Computed values

InAl3P4 (P-43m), Ni on In's site, an ordered alloy, with the pure elements as reservoirs by HSE06 (remark: a hybrid suits this metal reservoir poorly; not checked against measurements) => defect formation enthalpy with the Fermi energy at midgap 0.97 eV, most stable charge state with the Fermi level at midgap -1 e, energy of formation for net charge 0 with the electron chemical potential at the VBM 1.58 eV, energy of formation for net charge -1 with the electron chemical potential at the VBM 2.17 eV, energy of formation for net charge -2 with the electron chemical potential at the VBM 4.34 eV
ordered Ga0.25Al0.75P (P-43m), B substituting for Ga, an ordered alloy, with the pure elements as reservoirs by r2SCAN with HSE06 band edges (remark: not checked against measurements) => defect formation enthalpy with the Fermi energy at midgap 1.54 eV, most stable charge state with the Fermi level at midgap 0.00 e
GaAlSb2 (P-4m2), Mn on Ga's site, an ordered alloy, with the pure elements as reservoirs by HSE06 (remark: a hybrid suits this metal reservoir poorly; not checked against measurements) => defect formation enthalpy with the Fermi energy at midgap -0.06 eV, most stable charge state with the Fermi level at midgap -1 e, energy of formation for net charge 0 with the electron chemical potential at the VBM 0.37 eV, energy of formation for net charge -1 with the electron chemical potential at the VBM 0.48 eV
zinc-blende CdS, Ag interstitial, with the pure elements as reservoirs by rev-vdW-DF2 with HSE06 band edges (remark: a lower state may be missing; not checked against measurements) => defect formation enthalpy with the Fermi energy at midgap 0.79 eV, most stable charge state with the Fermi level at midgap 1 e
ordered AlSb0.125As0.875 (F-43m), F interstitial, an ordered alloy, with the pure elements as reservoirs by rev-vdW-DF2 with HSE06 band edges (remark: a lower state may be missing; not checked against measurements) => defect formation enthalpy with the Fermi energy at midgap -3.26 eV, most stable charge state with the Fermi level at midgap -1 e
ordered Mg0.5Zn0.5Se (P-4m2), Ge substituting for Zn, an ordered alloy, with the pure elements as reservoirs by rev-vdW-DF2 with HSE06 band edges (remark: not checked against measurements) => defect formation enthalpy with the Fermi energy at midgap 1.79 eV, most stable charge state with the Fermi level at midgap 0.00 e
CuAu-ordered GaAlAs2 (P-4m2), Pd on Ga's site, an ordered alloy, with the pure elements as reservoirs by HSE06 (remark: a hybrid suits this metal reservoir poorly; not checked against measurements) => defect formation enthalpy with the Fermi energy at midgap 1.96 eV, most stable charge state with the Fermi level at midgap -1 e, energy of formation for net charge +1 with the electron chemical potential at the VBM 1.98 eV, energy of formation for net charge 0 with the electron chemical potential at the VBM 2.22 eV, energy of formation for net charge -1 with the electron chemical potential at the VBM 2.89 eV, energy of formation for net charge -2 with the electron chemical potential at the VBM 4.24 eV
ordered Mg0.25Zn0.75Se (P-43m), K interstitial, an ordered alloy, with the pure elements as reservoirs by rev-vdW-DF2 with HSE06 band edges (remark: a lower state may be missing; not checked against measurements) => defect formation enthalpy with the Fermi energy at midgap 0.89 eV, most stable charge state with the Fermi level at midgap 1 e
O3 Pb1 Zr1 (Pbam), Zn substituting for Pb, on the 4g site with 4 O neighbours at a mean 2.50 Å, with the pure elements as reservoirs by rev-vdW-DF2 with HSE06 band edges (remark: not checked against measurements) => defect formation enthalpy with the Fermi energy at midgap 0.53 eV, most stable charge state with the Fermi level at midgap 0.00 e
alpha-GeSe (Pnma), vanadium substituting for Ge, with the pure elements as reservoirs by r2SCAN+rVV10 with HSE06 band edges (remark: not checked against measurements) => defect formation enthalpy with the Fermi energy at midgap -0.65 eV, most stable charge state with the Fermi level at midgap 0.00 e
InAl3As4 (P-43m), Sn on As's site, an ordered alloy, with the pure elements as reservoirs by r2SCAN with HSE06 band edges (remark: not checked against measurements) => defect formation enthalpy with the Fermi energy at midgap 2.22 eV, most stable charge state with the Fermi level at midgap -1 e
cubic Sc2O3, Re substituting for Sc, on the 8a site with 6 O neighbours at a mean 2.12 Å, with the pure elements as reservoirs by HSE06 (remark: a hybrid suits this metal reservoir poorly; not checked against measurements) => defect formation enthalpy with the Fermi energy at midgap 6.23 eV, most stable charge state with the Fermi level at midgap 1 e, energy of formation for net charge +4 with the electron chemical potential at the VBM -1.77 eV, energy of formation for net charge +3 with the electron chemical potential at the VBM -0.63 eV, energy of formation for net charge +2 with the electron chemical potential at the VBM 1.09 eV, energy of formation for net charge +1 with the electron chemical potential at the VBM 3.38 eV
Bi3 Sb1 Te6 (R-3m), Li interstitial, an ordered alloy, with the pure elements as reservoirs by rev-vdW-DF2 with HSE06 band edges (remark: a lower state may be missing; not checked against measurements) => defect formation enthalpy with the Fermi energy at midgap -1.22 eV, most stable charge state with the Fermi level at midgap 1 e
ordered Mg0.5Zn0.5O (Pmc2_1), La substituting for Mg, an ordered alloy, with the pure elements as reservoirs by HSE06 (remark: a hybrid suits this metal reservoir poorly; not checked against measurements) => defect formation enthalpy with the Fermi energy at midgap -1.54 eV, most stable charge state with the Fermi level at midgap 1 e, energy of formation for net charge +1 with the electron chemical potential at the VBM -3.47 eV
α-Ga2O3 (R-3c), vanadium substituting for Ga, with the pure elements as reservoirs by HSE06 (remark: a hybrid suits this metal reservoir poorly; not checked against measurements) => defect formation enthalpy with the Fermi energy at midgap -2.34 eV, most stable charge state with the Fermi level at midgap 1 e, energy of formation for net charge +2 with the electron chemical potential at the VBM -6.47 eV, energy of formation for net charge +1 with the electron chemical potential at the VBM -4.66 eV, energy of formation for net charge 0 with the electron chemical potential at the VBM -2.02 eV, energy of formation for net charge -1 with the electron chemical potential at the VBM 2.59 eV
rock-salt PbSe, Zn substituting for Pb, with the pure elements as reservoirs by r2SCAN+rVV10 with HSE06 band edges (remark: not checked against measurements) => defect formation enthalpy with the Fermi energy at midgap 0.64 eV, most stable charge state with the Fermi level at midgap 0.00 e
ferroelectric LiTaO3 (R3c), Rh on Li's site, with the pure elements as reservoirs by HSE06 (remark: a hybrid suits this metal reservoir poorly; not checked against measurements) => defect formation enthalpy with the Fermi energy at midgap 2.64 eV, most stable charge state with the Fermi level at midgap 2 e, energy of formation for net charge +4 with the electron chemical potential at the VBM -5.09 eV, energy of formation for net charge +3 with the electron chemical potential at the VBM -4.16 eV, energy of formation for net charge +2 with the electron chemical potential at the VBM -2.79 eV, energy of formation for net charge +1 with the electron chemical potential at the VBM 0.99 eV
ordered In0.5Al0.5P (P-4m2), Ba substituting for Al, with the pure elements as reservoirs by rev-vdW-DF2 with HSE06 band edges (remark: not converged with the cell's size; not checked against measurements) => defect formation enthalpy with the Fermi energy at midgap 1.49 eV, most stable charge state with the Fermi level at midgap -1 e
ordered GeSe0.25S0.75 (P-1), Cl interstitial, an ordered alloy, with the pure elements as reservoirs by rev-vdW-DF2 with HSE06 band edges (remark: a lower state may be missing; not converged with the cell's size; not checked against measurements) => defect formation enthalpy with the Fermi energy at midgap 0.03 eV, most stable charge state with the Fermi level at midgap -1 e
ordered Ga0.875Al0.125As (F-43m), Pt substituting for Ga, an ordered alloy, on the 4a site with 4 As neighbours at a mean 2.46 Å, with the pure elements as reservoirs by rev-vdW-DF2 with HSE06 band edges (remark: not checked against measurements) => defect formation enthalpy with the Fermi energy at midgap 1.67 eV, most stable charge state with the Fermi level at midgap 0.00 e
Zn4SeS3 (P-43m), N on S's site, an ordered alloy, with the pure elements as reservoirs by HSE06 (remark: not checked against measurements) => defect formation enthalpy with the Fermi energy at midgap 2.73 eV, most stable charge state with the Fermi level at midgap -1 e, energy of formation for net charge -1 with the electron chemical potential at the VBM 4.24 eV
ordered AlSb0.5As0.5 (P-4m2), Ru substituting for Al, an ordered alloy, with the pure elements as reservoirs by HSE06 (remark: a hybrid suits this metal reservoir poorly; not checked against measurements) => defect formation enthalpy with the Fermi energy at midgap 2.16 eV, most stable charge state with the Fermi level at midgap 0.00 e, energy of formation for net charge +1 with the electron chemical potential at the VBM 1.78 eV, energy of formation for net charge 0 with the electron chemical potential at the VBM 2.16 eV, energy of formation for net charge -1 with the electron chemical potential at the VBM 3.21 eV
Si2CN4 (Aea2), Co on Si's site, with the pure elements as reservoirs by r2SCAN with HSE06 band edges (remark: not checked against measurements) => defect formation enthalpy with the Fermi energy at midgap 4.40 eV, most stable charge state with the Fermi level at midgap -1 e
Bi1 Sb1 Te3 (P2/m), Ba substituting for Sb, an ordered alloy, with the pure elements as reservoirs by r2SCAN+rVV10 with HSE06 band edges (remark: an unsure finite-size correction; not checked against measurements) => defect formation enthalpy with the Fermi energy at midgap -3.17 eV, most stable charge state with the Fermi level at midgap -1 e